DFT results

When the Li-Pd-In compound LiPdIn$_{2}$ (Fm-3m, no. 225) is calculated with PBE, the electronic density of states near the Fermi level (within about 0.2 eV) is 0.277 states/eV per atom, the average v$_{F}$ is 10.46 10⁵ m/s, the Voigt–Reuss–Hill shear modulus is 26.12 GPa, the Young's modulus E in the Hill approximation is 69.48 GPa, the C$_{11}$ is 82.10 GPa and the C$_{12}$ is 61.10 GPa.

We ran PW91 on zirconium molybdenum nitride (ZrMoN$_{2}$) (P-6m2, no. 187) (at 10 GPa) and found that its electronic density of states near the Fermi level (within about 0.2 eV) is 0.529 states/eV per atom and its average v$_{F}$ is 2.706 10⁵ m/s.

We ran PBE on tellurium (Pmma, no. 51) (remark: doubtful: it relaxed to a cell whose proportions differ from the given one's by over 8%) and found that its electronic density of states near the Fermi level (within about 0.2 eV) is 0.612 states/eV per atom, its average v$_{F}$ is 11.18 10⁵ m/s and its E − E(P3221) is 26.81 meV per atom.

When GdCo$_{2}$GeSi (I4mm, no. 107) is calculated with SCAN, the electronic density of states near the Fermi level (within about 0.2 eV) is 0.487 states/eV per atom, the spin polarisation in the vicinity of the Fermi level is 6.71 % and the largest local spin magnetic moment μ$_{spin}$ is 6.925 Bohr magnetons.

We ran rev-vdW-DF2 on SnSiNSb (P3m1, no. 156) and found that its electronic density of states near the Fermi level (within about 0.2 eV) is 0.126 states/eV per atom.

When gold copper antimonide (Au$_{3}$Cu$_{3}$Sb$_{2}$) (Pmm2, no. 25) is calculated with PBE, the electronic density of states near the Fermi level (within about 0.2 eV) is 0.337 states/eV per atom.

We ran r2SCAN+rVV10 on TaReS$_{2}$Se$_{2}$ (P-6m2, no. 187) and found that its electronic density of states near the Fermi level (within about 0.2 eV) is 0.680 states/eV per atom.

We ran PBE+D3(BJ) on KGaSSe (P3m1, no. 156) and found that its electronic density of states near the Fermi level (within about 0.2 eV) is 0.716 states/eV per atom.

We ran optB86b-vdW on the Ag-Cu-Ni-Sn compound AgCu$_{3}$Ni$_{2}$Sn$_{2}$ (Amm2, no. 38) (+3% isotropic strain within the (010) plane) and found that its electronic density of states near the Fermi level (within about 0.2 eV) is 0.474 states/eV per atom.

We ran PBEsol on lutetium manganese gallium silicide (Lu$_{3}$Mn$_{3}$Ga$_{2}$Si) (P-6, no. 174) (-1% isotropic strain within the (0001) plane) and found that its electronic density of states near the Fermi level (within about 0.2 eV) is 0.902 states/eV per atom, its spin polarisation in the vicinity of the Fermi level is -40.87 %, its largest local spin magnetic moment μ$_{spin}$ is 2.516 Bohr magnetons, its energy relative to the unstrained structure is 1.298 meV per atom and its mean in-plane normal stress in the tension-positive convention is -1.173 GPa.

We ran MS2 on NaFeAs (P4/nmm) (+1.2% biaxial strain in the (001) plane) and found that its electronic density of states near the Fermi level (within about 0.2 eV) is 0.461 states/eV per atom.

We ran PBEsol on MnFePt2 (P2/m) (on the lattice of MnFeCo2) and found that its electronic density of states near the Fermi level (within about 0.2 eV) is 0.969 states/eV per atom, its spin polarisation in the vicinity of the Fermi level is -7.24 % and its largest local spin magnetic moment μ$_{spin}$ is 2.324 Bohr magnetons.

When tungsten ruthenium oxide (WRuO$_{4}$) (Cmmm, no. 65) (+2% (010) biaxial strain, out-of-plane dimension fixed) is calculated with PBEsol, the electronic density of states near the Fermi level (within about 0.2 eV) is 0.486 states/eV per atom, the energy relative to the unstrained structure is 17.75 meV per atom and the mean in-plane normal stress in the tension-positive convention is 12.96 GPa.

When zirconium monogermanide (Fm-3m, no. 225) is calculated with optB86b-vdW, the electronic density of states near the Fermi level (within about 0.2 eV) is 0.254 states/eV per atom, the average v$_{F}$ is 4.621 10⁵ m/s, the Voigt–Reuss–Hill shear modulus is 48.80 GPa, the Young's modulus E in the Hill approximation is 128.2 GPa, the C$_{11}$ is 276.6 GPa and the C$_{12}$ is 33.73 GPa.

When MoHfCN (I-4m2) is calculated with r2SCAN, the electronic density of states near the Fermi level (within about 0.2 eV) is 0.446 states/eV per atom.

We ran PBE on ordered Ta$_{0.5}$Nb$_{0.5}$Co$_{3}$ (P-6m2, no. 187) (remark: doubtful: the k-mesh, or the interpolation on it, may be too coarse) and found that its electronic density of states near the Fermi level (within about 0.2 eV) is 0.995 states/eV per atom.

When CsAuO2 (P63/mmc) is calculated with PBE, the electronic density of states near the Fermi level (within about 0.2 eV) is 0.432 states/eV per atom.

When the Ni-Cu-Al compound NiCu$_{2}$Al (P2/m, no. 10) (+3.6% isotropic strain within the (010) plane) is calculated with LDA, the electronic density of states near the Fermi level (within about 0.2 eV) is 0.414 states/eV per atom, the average v$_{F}$ is 5.637 10⁵ m/s, the energy relative to the unstrained structure is 21.98 meV per atom and the mean in-plane normal stress in the tension-positive convention is 8.678 GPa.

When IrCu6Al (R-3m) is calculated with LAK, the electronic density of states near the Fermi level (within about 0.2 eV) is 0.482 states/eV per atom.

When the Zr-Ir-Cu compound Zr$_{4}$IrCu$_{3}$ (P4/mmm, no. 123) is calculated with RPBE, the electronic density of states near the Fermi level (within about 0.2 eV) is 1.039 states/eV per atom.

We ran r2SCAN on yttrium gallium nitride (YGa$_{3}$N$_{4}$) (Cmmm, no. 65) (remark: doubtful) and found that its electronic density of states near the Fermi level (within about 0.2 eV) is 0.022 states/eV per atom.

When B2 MgAg (+1.5% [110] uniaxial strain) is calculated with PBE+SOC, the electronic density of states near the Fermi level (within about 0.2 eV) is 0.274 states/eV per atom, the average v$_{F}$ is 12.64 10⁵ m/s, the energy relative to the unstrained structure is 1.210 meV per atom and the axial stress under uniaxial loading (tensile positive) is 1.500 GPa.

When Nb$_{4}$CN$_{3}$ (Cmmm, no. 65) (+2.25% shear deformation between [001] and [010]) is calculated with AM05, the electronic density of states near the Fermi level (within about 0.2 eV) is 0.401 states/eV per atom.

We ran WC on Ti$_{3}$HfCN$_{3}$ (Amm2, no. 38) (+2.25% (100) biaxial strain, out-of-plane dimension fixed) and found that its electronic density of states near the Fermi level (within about 0.2 eV) is 0.391 states/eV per atom.